ordered W<sub>0.5</sub>Mo<sub>0.5</sub>S<sub>2</sub> (P-6m2), +4.5% isotropic strain within the (0001) plane
functional: DFT (LDA)
energy relative to the unstrained cell: 59.74 meV/atom
mean in-plane stress, positive in tension: 11.84 GPa

HfZr4NbN6 (Cm), -3% biaxial strain in the (001) plane
functional: DFT-r2SCAN
volume: 11.3 Å³/atom

TaVN<sub>2</sub> (P4/mmm)
functional: DFT (LDA)
remark: doubtful
density of states within about 0.2 eV of the Fermi level: 0.714 states/eV per atom

YSc<sub>2</sub>Ga<sub>3</sub>N<sub>6</sub> (C2)
functional: DFT-PBEsol
volume: 10.9 Å³/atom

ordered Si<sub>0.5</sub>Ge<sub>0.25</sub>Sn<sub>0.25</sub> (Pmm2), +3% isotropic strain within the (001) plane
functional: DFT-r2SCAN
energy relative to the unstrained cell: 17.00 meV/atom
mean in-plane stress, positive in tension: 3.603 GPa

TiMoN<sub>2</sub> (P-3m1)
functional: DFT-PBEsol
formation energy: -1.20 eV/atom

ZrSnS<sub>3</sub>Se (P3m1), at 3 gigapascals
functional: PBE+D3(BJ)
volume: 21.3 Å³/atom

potassium indium diphosphate (C2)
functional: DFT-PBE
theoretical band gap: 4.06 eV

MgZnO2 (P-4m2), +0.75% biaxial strain in the (001) plane
functional: GW (G₀W₀@PBE)
theoretical band gap: 3.58 eV
lab value: Mg0.5Zn0.5O (alloy): band gap = 4.5 eV (film, metastable solid solution)

Ta2WMoS8 (Pmm2)
functional: DFT (LDA)
density of states within about 0.4 eV of the Fermi level: 0.412 states/eV per atom

BaHgPbSe<sub>3</sub> (P-6), at 8 gigapascals
functional: PET-OMat-S (machine-learned potential)
volume: 28.7 Å³/atom

IrPtSi<sub>2</sub> (Pmn2<sub>1</sub>), uniaxial strain ε = -0.5% along [100]
functional: DFT-PBE
density of states within about 0.2 eV of the Fermi level: 0.137 states/eV per atom
energy relative to the unstrained cell: 0.243 meV/atom
uniaxial stress, positive in tension: -1.060 GPa